formula  case  functional  remark  result
Al(N(CH3)2)2(acac) adsorbed on Al-terminated θ-CuAl2(001)  acac: acetylacetonate  rev-vdW-DF2  -  longest C–O bond in the adsorbed species 1.51 Å; longest Al–N bond in the adsorbed species 1.96 Å; longest C–N bond in the adsorbed species 1.50 Å
silicon (100) surface (2×1) whose dimers each carry one hydrogen atom and one OH group, with all the groups on the same side of the row  F atom (bonded to Si of the surface; one of 2 alike) of reacted SF6 (split into F4S (with no bond to the surface) and 2 × F (on Si)), coverage 0.85 per nm²  r2SCAN+rVV10  other products may be lower  adsorbate–surface F–Si bond length 1.61 Å; vertical position with respect to the top non-H surface atom prior to adsorption 0.1 Å
Hf impurity at the coincidence interface of (111)-oriented Cu and (0001)-oriented Ru  most stable site, one solute atom per 0.72 nm², matched at 13:12 surface cells, rotated by 16.1°, Ru strained by -2.7% and -2.7%  r2SCAN  an idealized interface, with no sites tried inside the Ru  minimum Hf-Ru distance from the solute 2.42 Å; minimum Hf-Cu distance from the solute 2.63 Å; QTAIM charge of the Hf solute 1.57 e; Voronoi volume of the Hf solute 14.0 Å^3
O vacancy with 2 added H atoms near the amorphous Al2O3/bixbyite In2O3(001) interface  0.0 Å into the bixbyite In2O3 from interface 1  HSE06  one site in one model; a metastable level; the passivant doesn't stay bonded at the defect; a nearby site is lower; a lower state of another sort isn't counted; its depth differs with its charge; this method missed its lab check  E(+4/+3) − E_V in bixbyite In2O3 2.36 eV
an isolated pair of neutral Ar and Bi atoms  lowest electronic state found, relative to the separate atoms  scalar-relativistic MP2  not checked against measurements  interaction energy at a separation of 0.9 Å 290.6 eV
gas-phase dissociative electron attachment e⁻ + Hf(NMe2)3(OMe) → Hf(NMe2)3 + OCH3⁻  -  B2GP-PLYP-D3(BJ)//ωB97X-D3(BJ)  not checked against measurements  thermodynamic threshold (T = 0 K) 3.86 eV
an O vacancy near the interface of amorphous SiO2 on amorphous InGaZnO4  1.6 Å into the amorphous SiO2 from interface 1, total charge +2, reaction: H in the O vacancy + H on a nearby anion → the vacancy + H2  r2SCAN  one path at one site in one model; an end point may not be fully relaxed; may include a change elsewhere in the stack; more than one step, with one saddle converged; the path dips below its start; only H's modes are counted; not checked against measurements  ΔZPE of the forward barrier for H -0.122 eV; zero-point vibrational energy (ZPVE) correction to the forward barrier height, deuterium case -0.086 eV; ΔZPE‡_rev (H) 0.028 eV; ZPVE correction to the reverse reaction barrier with D 0.020 eV; change in reaction energy due to zero-point energy, for hydrogen -0.150 eV; ΔE_ZPE (reaction, D) -0.106 eV
nitrided SiO2 on the polar faces of 4H-SiC  Si atom (bonded to 2 O at 1.64 to 1.68 Å, 1 N at 1.76 Å and 1 C at 1.92 Å; 1.8 Å from the defect's centre; 2.2 Å into the amorphous SiO2 from the interface at the Si face (0001) of 4H-SiC) at an O vacancy (charge +2; 2.0 Å into the amorphous SiO2 from the interface at the Si face (0001) of 4H-SiC) in a stack  r2SCAN ΔSCF on HSE06 geometries  atoms' shifts narrowly missed their lab check; one small model of the interface; atoms move off their sites; the frozen core made Si's shifts 12% too large in test molecules  Si 2p core-level shift relative to the same atom in the defect-free structure -0.12 eV
GaAs (F-43m) with Ge on 3.7% of the Ga sites (8.1×10²⁰ cm⁻³)  periodic array of neutral dopants, at the undoped r2SCAN lattice, no spin-orbit coupling  r2SCAN  not checked against measurements  calculated undoped host band gap 0.926 eV
a-Si3N4 with 4.3 NH2/nm² and 4.3 NH/nm²  reaction N-H* + SiMe2Cl2 → N-SiMe2Cl* + HCl (SiMe2Cl2 = dichlorodimethylsilane), 1.16 nm² cell  HSE06-D3(BJ)//r2SCAN+rVV10  not checked against measurements; its edge-sharing tetrahedra may be unusually reactive; one patch of a glass that a learned potential made; other bonds change too; the slab has a lower form  ΔE_r for non-interacting reactants going to non-interacting products -0.39 eV
zinc-blende gallium monoarsenide  Ag interstitial defect (Ag_i), with the pure elements as reservoirs  HSE06  a lower state may be missing; not checked against measurements  midgap formation energy 2.04 eV; thermodynamically stable charge state at E_F = E_VBM + E_g/2 1 e; formation energy at the VBM for charge state +1 1.36 eV
gas-phase dissociation HfCl3(OtBu) → HfCl3 + OtBu  -  B2GP-PLYP-D3(BJ)//ωB97X-D3(BJ)  not checked against measurements  bond dissociation energy (BDE) at 0 K 5.69 eV